orthorhombic In4PAs2Sb (Amm2), Sn_{As}, 25% Sn
functional: GGA-PBE
lattice constant a: 4.447 Å
lattice constant b: 8.993 Å
lattice constant c: 12.51 Å
mean distance from the doped site to its 4 nearest neighbours: 2.797 Å
change in volume per atom: 2.562 %

Mg2Ge3O8, (100) film, about 10 Å thick (on the ordered crystal's own axes)
functional: GGA-PBEsol
ionization potential: 5.53 eV

monoclinic Ca3MgCl8 (C2/m)
functional: r2SCAN+rVV10
energy of mixing from MgCl2 and CaCl2 in the P-3m1 structure: 15.30 meV/atom

In2GaP3 (P3m1), Cd substituting for In (site 2 of 2), 1 in 8
functional: GGA-PBEsol
calculated widest gap near the Fermi level: 0.456 eV
calculated gap between filled and empty levels: 0.000 eV